formula	symmetry	theory	net magnetic moment μ [μB/atom]
K₄Ba₃V₄O₁₅	R-3m	r²SCAN+U	0.00